{"formula": "tetragonal Rh5Ni2", "sg": "No. 139", "xc": "DFT (PBEsol)", "V/N [Å³ per atom]": 13}
{"formula": "tetragonal CsMg4SbAs2", "sg": "No. 123", "case": "+2% biaxial strain in the (100) plane, other dimensions held", "xc": "DSH", "calculated direct gap Eg,dir [eV]": 1.771}
{"formula": "rhombohedral Co2NiAl4", "sg": "No. 166", "xc": "optPBE-vdW", "V/N [Å³ per atom]": 13}
{"formula": "tetragonal In4Al2Sb3As3", "sg": "No. 115", "xc": "TASK", "median optical transition energy [eV]": 4.456}
{"formula": "tetragonal PdAuIn", "sg": "No. 107", "case": "-2.25% uniaxial strain along [001]", "xc": "DFT (PBEsol)", "V/N [Å³ per atom]": 17}
{"formula": "triclinic PdPtNi2Si4", "sg": "No. 1", "xc": "HSE06 hybrid DFT", "calculated VBM–CBM gap [eV]": 0.0}
{"formula": "monoclinic NbZrPt2S8", "sg": "No. 12", "xc": "HSE12", "density of states N(E) averaged over approximately EF ± 0.4 eV [states/eV per atom]": 0.167}
{"formula": "monoclinic CsLiTeBr4Cl2", "sg": "No. 5", "xc": "r2SCAN meta-GGA", "electron effective mass [mₑ]": 1.72}
{"formula": "trigonal silicon carbide", "sg": "No. 156", "case": "-2% biaxial strain in the (11-20) plane", "xc": "MGGAC", "electron effective mass [mₑ]": 0.36, "lab value": "unstrained SiC (phase not stated): electron mass 0.6 m_e"}
{"formula": "Li2UO3", "sg": "C2/m", "xc": "SevenNet-0 (machine-learned potential)", "remark": "doubtful: the cell is unstable against strain in DFT", "bulk modulus B [GPa]": 75}
{"formula": "trigonal ZrTaNb", "sg": "No. 156", "xc": "DFT (PBEsol)", "Debye temperature ΘD from the average sound velocity [K]": 235.2}
{"formula": "tetragonal ScHfPb", "sg": "No. 129", "xc": "r2SCAN meta-GGA", "density of states N(E) averaged over approximately EF ± 0.2 eV [states/eV per atom]": 0.506}
{"formula": "tetragonal TiMoCN", "sg": "No. 123", "xc": "DFT-LDA", "E_f [eV/atom]": -0.9}
{"formula": "cubic Zn3CuO", "sg": "No. 221", "xc": "HSE06 hybrid DFT", "density of states N(E) averaged over approximately EF ± 0.2 eV [states/eV per atom]": 0.153}
{"formula": "orthorhombic MgHg4S4Se", "sg": "No. 44", "xc": "DFT (PBEsol)", "V/N [Å³ per atom]": 26}
{"formula": "bcc Fe", "sg": "Im-3m", "case": "-2.4% uniaxial strain along [111], other dimensions held", "xc": "LDA+SOC", "magnetization M [μB/atom]": 2.0, "lab value": "unstrained Fe (Im-3m): saturation moment per atom 2.217 μB"}